First-principles data

Within revPBE, Ta3NbO10 (Pm) is found to have a volume of 14.2 Å³ per atom.

Ba4Zn2AsPBi2 (Cm) (biaxial ε_∥ = +3%, (001) plane) was studied in PET-OMat-S+D3(BJ) (machine-learned potential), where its volume equals 34.4 Å³ per atom.